Compound, Symmetry, System, Method, Remark, Result, expt.
Pt3Ge2, Cmcm, -, PBE, -, formation energy -0.42 eV/atom, -
HfVH4, R-3m, -, WC, -, density of states within about 0.4 eV of the Fermi level 0.502 states/eV per atom; spin polarisation near the Fermi level 5.44 %; largest spin moment on one atom 0.428 μB, -
Mg4CoNi, C222, -, RPBE, -, net magnetic moment 0.16 μB/atom, -
cubic ordered CdSe0.75S0.25, "P-43m, no. 215", -, r2SCAN, -, hole mass (harmonic mean over directions) 0.255 m_e; shear modulus (Hill average) 15.64 GPa; Young's modulus (Hill average) 42.77 GPa; energy of mixing from CdSe and CdS in the F-43m structure 4.114 meV/atom; Poisson's ratio (Hill average) 0.367; longitudinal speed of sound in a polycrystal 3.741 km/s, -
breithauptite (nickel monoantimonide), -, "Sn atom occupying a Sb lattice site (SnSb), 1 in 16", r2SCAN, -, lattice constant a 3.929 Å; lattice constant c 5.113 Å; mean distance from the doped site to its 6 nearest neighbours 2.629 Å; change in volume per atom -0.192 %, -
filled skutterudite Fe4LaSb12, -, "neutral Fe-on-Sb antisite (FeSb), 34-atom cell, from the pure elements", PET-OMat-S (machine-learned potential), -, formation energy 2.38 eV, -
H4FeO2Cl2, C2/m, "neutral Cl vacancy, 36-atom cell", PBEsol+U, doubtful, calculated widest gap near the Fermi level 1.185 eV, -
rhombohedral Zn2MgO3, "R3, no. 146", "neutral vacant Mg site (VMg) (site 1 of 2), 24-atom cell", r2SCAN+D3(BJ), -, net spin moment of the cell 1.995 μB; largest spin moment on one atom 0.333 μB, -
trigonal ordered PtS0.4Se1.6, "P-3m1, no. 164", "neutral Pt interstitial (Pt_i), 45-atom cell", r2SCAN+rVV10, -, density of states within about 0.4 eV of the Fermi level 0.268 states/eV per atom, -
GaAl2N3, Imm2, "(010) surface, 18.7 Å film", PBEsol, -, electron affinity 3.31 eV, -
In4PAs3, P-4m2, "Ga substituting for In (next to 2 As and 2 P), 1 in 16", PBEsol, -, calculated gap between filled and empty levels 0.000 eV, -
monoclinic ordered GaAs0.6Sb0.4, "Cm, no. 8", "(0 1 0) face, 8.4 Å film", PBE, -, calculated band gap 0.88 eV, "GaAs0.6Sb0.4 (alloy, F-43m): band gap = 0.95 eV (298 K, E0 transition; flash-evaporated films and bulk samples, optical measurement)"
orthorhombic AlGa3InSb5, "Imm2, no. 44", "neutral vacant Sb site (VSb) (site 3 of 5), 30-atom cell, from the pure elements", PET-MAD-S 1.6 (machine-learned potential), -, formation energy 3.27 eV, -
monoclinic As2Se3 (arsenic(III) selenide), "C2/m, no. 12", "sheet, 1 layer", HSE06, -, calculated smallest direct gap 1.337 eV, "bulk As2Se3 (phase not stated): smallest direct gap = 2.0 eV (single crystal, 300 K, optical absorption)"
InGaSe2, P-6m2, -, PBE+D3(BJ), -, lattice constant a 3.896 Å; lattice constant c 16.39 Å, -
calcite-type magnesium carbonate, -, "neutral Li interstitial (Li_i), 40-atom cell", PBE, -, net spin moment of the cell 1 μB; largest spin moment on one atom 0.364 μB, -
trigonal Ti3SrBa2O9, "P-3m1, no. 164", -, PBEsol, doubtful: it includes the strain energy of another functional's geometry, formation energy -3.19 eV/atom, -
cubic GaAg2Li, "Fm-3m, no. 225", "Pd atom occupying an Ag lattice site (PdAg), 1 in 16", PET-OMat-S (machine-learned potential), -, substitution energy -0.73 eV, -
cubic SnRuBa2O6, "Fm-3m, no. 225", -, r2SCAN+rVV10, -, net magnetic moment 0.22 μB/atom, -
2H-WTe2, P63/mmc, "sheet, 1 layer", rev-vdW-DF2, -, mean distance to the nearest neighbour 2.734 Å; height between the outermost atoms 3.641 Å; lattice constant a 3.533 Å, -
ordered Cs0.5K0.5Br, -, "(11-20) film, about 7 Å thick, with Tl for the outermost Cs", PBE, -, ionization energy 5.66 eV, -
trigonal Ga2InAs3, "P3m1, no. 156", "(11-20) face, 4.2 Å film", PBE, -, ionization energy 5.22 eV, -
hexagonal ordered CaCl1.5Br0.5, "P-6m2, no. 187", -, PBE0@PBE, -, calculated smallest direct gap 6.089 eV, -
monoclinic MgGeO3 (magnesium metagermanate), "C2/m, no. 12", "(0 0 1) face, 5.7 Å film", r2SCAN, -, electron affinity 4.66 eV, -